GGA-PBEsol predicts that a fluorine substitutional on oxygen (next to 1 Hf and 2 Zr) in monoclinic HfZr2TiO8 in C2/m (substitution level 1/24) (remark: doubtful: the cell isn't fully relaxed) has a net spin moment of the cell of 1 μB and a largest spin moment on one atom of 0.237 μB.
r²SCAN predicts that Pd substituting for Pb in rock-salt PbTe in Fm-3m (1 in 16) (remark: doubtful) has a net spin moment of the cell of 0.500 μB and a largest spin moment on one atom of 0.188 μB.
BLYP gives a neutral H vacancy (6-fold site) in Fr2MgH4 in I4/mmm (35-atom cell) a net spin moment of the cell of 1 μB and a largest spin moment on one atom of 0.024 μB.
r2SCAN+rVV10 predicts that a silicon substitutional on oxygen in spinel magnesium orthogermanate (substitution level 1/32) has a net spin moment of the cell of 2 μB and a largest spin moment on one atom of 0.587 μB.
HSE gives a bismuth substitutional on copper (site 2 of 2) in orthorhombic BaCu3O4 in Cmmm (substitution level 1/12) (remark: doubtful) a net spin moment of the cell of 4 μB and a largest spin moment on one atom of 0.642 μB.
GGA-PBEsol gives a neutral missing indium atom (site 2 of 4) in monoclinic In4AlP4Sb in Cm (calculated in a cell of 30 atoms) (remark: doubtful: the moment doesn't fit the electron count, so bands are partly filled on this k-mesh) a net spin moment of the cell of 0.778 μB and a largest spin moment on one atom of 0.140 μB.
GGA-PBEsol gives a neutral missing sodium atom in monoclinic K2NaBP2 in C2/m (calculated in a cell of 36 atoms) (remark: doubtful) a net spin moment of the cell of 0.257 μB and a largest spin moment on one atom of 0.021 μB.
GGA-PBEsol predicts that N substituting for O (site 1 of 4) in CdZn6O7 in C2 (7.14% N) (remark: doubtful: the moment doesn't fit the electron count, so bands are partly filled on this k-mesh) has a net spin moment of the cell of 0.875 μB and a largest spin moment on one atom of 0.301 μB.
r²SCAN gives Mo substituting for Si in In2Si2O7 in Fd-3m (1 in 8) a net spin moment of the cell of 2 μB and a largest spin moment on one atom of 1.197 μB.
LDA predicts that a neutral F vacancy (site 1 of 4) in Ge2OF4 in Cc (28-atom cell) has a net spin moment of the cell of 1 μB.
r²SCAN predicts that an indium substitutional on lead (site 1 of 4) in trigonal Pb4Sn2Se5Te in P3m1 (substitution level 1/12) (remark: doubtful: the moment doesn't fit the electron count, so bands are partly filled on this k-mesh) has a net spin moment of the cell of 0.556 μB and a largest spin moment on one atom of 0.129 μB.
r2SCAN+rVV10 predicts that a nickel substitutional on tin in kesterite-type CZTS (substitution level 1/5) has a net spin moment of the cell of 2 μB and a largest spin moment on one atom of 1.283 μB.
r2SCAN+rVV10 predicts that an iron substitutional on bismuth (site 4 of 4) in monoclinic Bi8Te3 in C2/m (substitution level 1/24) (remark: doubtful: the moment doesn't fit the electron count, so bands are partly filled on this k-mesh) has a net spin moment of the cell of 4.867 μB and a largest spin moment on one atom of 3.483 μB.
LDA predicts that a bromine substitutional on oxygen (site 1 of 3) in monoclinic sulphur trioxide (SO3) in P21/c (substitution level 1/24) has a net spin moment of the cell of 1 μB and a largest spin moment on one atom of 0.180 μB.
GGA-PBEsol gives a niobium substitutional on uranium in tetragonal Cs2US4 in I4/mmm (substitution level 1/5) (remark: doubtful) a net spin moment of the cell of 0.466 μB and a largest spin moment on one atom of 0.032 μB.
vdW-DF2 gives an antimony substitutional on zinc in tetragonal CdHg2ZnTe4 in P-42m (substitution level 1/4) (remark: doubtful) a net spin moment of the cell of 0.164 μB and a largest spin moment on one atom of 0.022 μB.
HLE16 predicts that neutral hydrogen at an interstitial site in tetragonal bismuth tungstate (Bi2WO6) in P42/mnm (calculated in a cell of 36 atoms) has a net spin moment of the cell of 1 μB.
LDA gives a neutral Cd vacancy in Sc2CdSnO6 in R3 (40-atom cell) a net spin moment of the cell of 2 μB and a largest spin moment on one atom of 0.338 μB.
EV93 predicts that a rhenium substitutional on silicon (site 2 of 2) in coesite (silica) (substitution level 1/8) has a net spin moment of the cell of 1 μB and a largest spin moment on one atom of 0.807 μB.
r²SCAN predicts that a gold substitutional on magnesium (next to 2 S and 4 Se) in tetragonal Mg5S4Se in I4/mmm (substitution level 1/25) (remark: doubtful: the moment doesn't fit the electron count, so bands are partly filled on this k-mesh) has a net spin moment of the cell of 0.778 μB and a largest spin moment on one atom of 0.227 μB.
r2SCAN+D3(BJ) predicts that a neutral missing lanthanum atom in rhombohedral La2PbI2 in R-3m (calculated in a cell of 35 atoms) has a net spin moment of the cell of 1 μB and a largest spin moment on one atom of 0.129 μB.
optB86b-vdW predicts that a lead substitutional on bismuth in monoclinic Bi2Se3O10 in C2/c (substitution level 1/4) has a net spin moment of the cell of 1 μB and a largest spin moment on one atom of 0.244 μB.
r2SCAN+D3(BJ) gives a tantalum substitutional on zirconium in orthorhombic ZrGeSSe3 in Cmc21 (substitution level 1/6) a net spin moment of the cell of 1 μB and a largest spin moment on one atom of 0.483 μB.
r²SCAN gives a neutral missing iodine atom in cubic Rb2MnI6 in Fm-3m (calculated in a cell of 36 atoms) (remark: doubtful) a net spin moment of the cell of 13 μB.
r²SCAN predicts that Ti substituting for V in MgCuVO4 in Cmcm (1 in 6) has a net spin moment of the cell of 0.997 μB and a largest spin moment on one atom of 0.226 μB.
GGA-PBEsol gives a magnesium substitutional on indium (site 4 of 4) in triclinic In2SiO5 in P-1 (substitution level 1/8) a net spin moment of the cell of 0.908 μB and a largest spin moment on one atom of 0.113 μB.
GGA-PBEsol gives a neutral Ga-on-As antisite (site 4 of 4) in GaAl3As4 in P3m1 (32-atom cell) (remark: doubtful) a net spin moment of the cell of 0.083 μB.
r²SCAN predicts that a bismuth substitutional on selenium (site 1 of 2) in triclinic Pb8S5Se3 in P-1 (substitution level 1/6) (remark: doubtful) has a net spin moment of the cell of 0.167 μB and a largest spin moment on one atom of 0.050 μB.
GGA-PBEsol predicts that a neutral Rb vacancy in RbCl2 in I4/mmm (30-atom cell) has a net spin moment of the cell of 1 μB and a largest spin moment on one atom of 0.125 μB.
r2SCAN+rVV10 gives a calcium substitutional on tungsten in monoclinic barium tungstate (BaWO4) in C2/c (substitution level 1/4) a net spin moment of the cell of 4 μB and a largest spin moment on one atom of 0.885 μB.
r2SCAN+D3(BJ)-ATM gives a bismuth substitutional on silicon in monoclinic CaMoSiO5 in C2/c (substitution level 1/4) a net spin moment of the cell of 7 μB and a largest spin moment on one atom of 1.111 μB.
r²SCAN predicts that a bromine substitutional on sulfur (next to 3 Mo) in trigonal WMoSTe3 in P3m1 (substitution level 1/6) (remark: doubtful: the moment doesn't fit the electron count, so bands are partly filled on this k-mesh) has a net spin moment of the cell of 0.665 μB and a largest spin moment on one atom of 0.169 μB.